DFT results

According to scalar-relativistic CCSD(T), a two-atom system of uncharged Fe and Lu in free space (lowest electronic state found, head-on collision, by centre-of-mass energy) (remark: not checked against measurements) has a r$_{min}$ at 30 eV of 1.256 Å, a r$_{min}$ at 100 eV of 1.031 Å and a r$_{min}$ at 300 eV of 0.832 Å. According to scalar-relativistic LDA, a two-atom system of uncharged Rb and In in free space (lowest electronic state found, head-on collision, by centre-of-mass energy) (remark: not checked against measurements) has a r$_{min}$ at 1 eV of 2.402 Å, a r$_{min}$ at 3 eV of 2.151 Å, a r$_{min}$ at 10 eV of 1.819 Å, a r$_{min}$ at 30 eV of 1.509 Å, a r$_{min}$ at 100 eV of 1.185 Å and a r$_{min}$ at 300 eV of 0.926 Å.